First-principles data

r²SCAN gives MgTi2Se4 in C2/m an average QTAIM atomic volume of Mg of 6.0 Å³, an average QTAIM atomic volume of Ti of 10.4 Å³ and an average QTAIM atomic volume of Se of 30.2 Å³.
r2SCAN+rVV10 gives C8H18N2O4 in C2/m a shortest H–N distance of 1.06 Å, a shortest C–H distance of 1.09 Å and a shortest C–O distance of 1.26 Å.
r²SCAN predicts that NiRh4Si2 in R-3m has a magnetic moment of 0.2 μ_B/atom.
r²SCAN gives Sr2Ni5Zn12 in R-3m a width of the hyperbolic region of 0.00 eV and an average interband dielectric loss factor ε″ over the 800–2500 nm band of 47.
r2SCAN+rVV10 gives (NH4)4P4S8·2H2O in Pbam a m_e*[001] of 2.0 m_0, an effective mass of electrons along the crystallographic a axis of 2.8 m_0 and an effective mass of electrons along the crystallographic b axis of 8.1 m_0.
r²SCAN predicts that Pt2ZnIn in P4/mmm has an ε″ (interband, 3 eV) of 13 and an ε″ (interband, 5 eV) of 7.2.
r²SCAN gives YFe2P2 in I4/mmm a 11 component of the elastic stiffness tensor in Voigt notation of 284 GPa, a 12 component of the elastic stiffness tensor in Voigt notation of 36.5 GPa, a 13 component of the elastic stiffness tensor in Voigt notation of 48.2 GPa, a 33 component of the elastic stiffness tensor in Voigt notation of 163 GPa, a 44 component of the elastic stiffness tensor in Voigt notation of 121 GPa and a 66 component of the elastic stiffness tensor in Voigt notation of 141 GPa.
r2SCAN+rVV10 predicts that Y8Ge3TeSe4 in R-3m has an ε″ (interband, 0.5 eV) of 7.5, an ε″ (interband, 0.75 eV) of 1.6, an ε″ (interband, 1 eV) of 3.2, an ε″ (interband, 1.25 eV) of 5.8, an ε″ (interband, 1.5 eV) of 8.0 and an ε″ (interband, 2 eV) of 9.4.
r²SCAN gives CoNi2As4 in C2/m a 3d orbital population per Co atom (occupied states) of 8.0, an E_F-referenced center of mass of the occupied Co 3d partial DOS of -2.14 eV, a 3d orbital population per Ni atom (occupied states) of 8.8, an E_F-referenced center of mass of the occupied Ni 3d partial DOS of -2.54 eV, a 4s orbital population per As atom (occupied states) of 1.7 and an E_F-referenced center of mass of the occupied As 4s partial DOS of -11.43 eV.
r²SCAN gives BaY4Zn5 in P4/mmm a wavelength of the reflectance dip of 400 nm and a dip reflectivity R_dip of 48 %.
r²SCAN predicts that Y2Ni5Zn5 in Pmmm has a 4d orbital population per Y atom (occupied states) of 2.4, an E_F-referenced center of mass of the occupied Y 4d partial DOS of -2.52 eV, a 3d orbital population per Ni atom (occupied states) of 9.0, an E_F-referenced center of mass of the occupied Ni 3d partial DOS of -1.76 eV, a 3d orbital population per Zn atom (occupied states) of 10 and an E_F-referenced center of mass of the occupied Zn 3d partial DOS of -7.49 eV.
r2SCAN+rVV10 gives ordered Hf0.5Ti0.5S2 in C2/m an effective mass of electrons along the crystallographic b axis of 0.37 m_0, a m_e* (10° from c*) of 1.0 m_0 and an effective mass of electrons at an angle of 10° to the crystallographic a axis of 2.4 m_0.
r²SCAN predicts that Ca4PdAg3 in Pmm2 has a shear modulus G of 18.2 GPa, a Young's modulus (Y) of 47.6 GPa, a Poisson's coefficient ν of 0.31, a mass density of 4.73 g/cc, an incompressibility K of 41.2 GPa and a Ranganathan–Ostoja-Starzewski anisotropy index of 0.42.
r2SCAN+rVV10 predicts that CuAsCl in R-3m has a m_h* (ab plane) of 2.9 m_0 and a m_h* along c of 0.44 m_0.
r²SCAN predicts that PtAuSn4 in P4/mmm has an electric field gradient (EFG) V_zz at tin nuclei of 5.34 ×10²¹ V/m² and an electric field gradient asymmetry η at the tin nucleus of 0.83.
r²SCAN predicts that HoAgSn in P63mc has a 11 component of the elastic stiffness tensor in Voigt notation of 149 GPa, a 12 component of the elastic stiffness tensor in Voigt notation of 72.9 GPa, a 13 component of the elastic stiffness tensor in Voigt notation of 41.0 GPa, a 33 component of the elastic stiffness tensor in Voigt notation of 123 GPa and a 44 component of the elastic stiffness tensor in Voigt notation of 53.5 GPa.
r2SCAN+rVV10 shifted to the HSE06 gap gives Cs3ClF2 in P-3m1 a direct absorption onset at α = 1 μm⁻¹ of 6.50 eV, a calculated absorption onset energy minus bandgap of 0.11 eV, a direct absorption onset at α = 10 μm⁻¹ of 7.31 eV, an α_dir(589 nm) of 0.00 per μm and an ideal solar cell efficiency for a 0.5 μm thick absorber with direct absorption only of 0.0 %.
r2SCAN+rVV10 predicts that (BrF4)(AsF6) in P-1 has a mean atomic volume of 15 Å³ per atom.
r2SCAN+U shifted to the HSE06 gap predicts that MgTiO(BO3) in P21/c has a refractive index at 31° from [001] at a wavelength of 589 nm of 1.84, a refractive index for 589 nm light polarised at an angle of 13° to the a-axis of 1.89 and a b-axis refractive index at 589 nm of 1.89.
r²SCAN gives Ti2Nb4Zn3C3 in C2/c a Ti 3d PDOS at E_F (states/eV/Ti atom) of 1.08, a Nb 4d PDOS at E_F (states/eV/Nb atom) of 0.84, a Zn 3d PDOS at E_F (states/eV/Zn atom) of 0.025 and a C 2p PDOS at E_F (states/eV/C atom) of 0.066.
r²SCAN predicts that Tl2SrMgF6 in C2/m has a DOS effective mass m_d* of the conduction band of 0.53 m_0, an electron effective density of states (Nc) at room temperature of 9.8e+18 cm^-3, a spacing of the two lowest CBs of 1.14 eV, an effective mass (holes) of 1.9 m_0, a DOS effective mass m*_DOS (holes) of 6.0 m_0 and an effective DOS N_v (T = 300 K) of 3.7e+20 cm^-3.
r2SCAN+rVV10 gives antimony-121 Mössbauer spectra of La3Sb2P in Fddd a mean isomer shift δ with respect to InSb of 0.99 mm/s.
r²SCAN gives TaW5Mo2 in Pbam an average partial charge on tantalum by Bader partitioning of 0.74 e, an average partial charge on tungsten by Bader partitioning of -0.14 e and an average partial charge on molybdenum by Bader partitioning of -0.02 e.
r²SCAN gives LaYIrO6 in P-31c an E(VB) − E(VB−1) in the spin channel of the valence-band maximum of 0.00 eV.
HSE06 gives Cs2TeCl in Cmcm a calculated E_g of 0.0 eV.
r2SCAN+U predicts that hexagonal TlNiF3 in P63/mmc has a shortest Ni–F distance of 2.01 Å and a shortest Tl–F distance of 2.91 Å.
r²SCAN gives GdCoSi3 in I4mm a reflectivity (450 nm) of 53 %, a reflectivity (550 nm) of 54 %, a reflectivity (633 nm) of 56 % and a reflectivity (650 nm) of 57 %.
r²SCAN predicts that CaAsO2Br in P21/m has a hole effective mass along a direction 5° from [101] of 0.97 m_0, a hole effective mass along the b axis of 1.4 m_0 and a hole effective mass along a direction 2° from [10−1] of 1.8 m_0.
r²SCAN predicts that CaPd4Ag8 in I4/mmm has a Ca 3d PDOS at E_F (states/eV/Ca atom) of 0.18, a Pd 4d PDOS at E_F (states/eV/Pd atom) of 0.23 and an Ag 4d PDOS at E_F (states/eV/Ag atom) of 0.041.
HSE06 gives Tl3CuZn2F9 in C2/m a calculated smallest valence-to-conduction band separation at the same k-point of 3.29 eV and a calculated band gap including spin-orbit coupling of 3.15 eV.
r2SCAN+U+rVV10 predicts that Ni5CoBr12 in C2/m has an electron effective mass of 4.80 m_0.
r²SCAN predicts that Y3AlN in Pm-3m has a 4d orbital population per Y atom (occupied states) of 1.9, an E_F-referenced center of mass of the occupied Y 4d partial DOS of -2.31 eV, a 3p orbital population per Al atom (occupied states) of 2.5, an E_F-referenced center of mass of the occupied Al 3p partial DOS of -1.74 eV, a 2p orbital population per N atom (occupied states) of 4.1 and an E_F-referenced center of mass of the occupied N 2p partial DOS of -3.98 eV.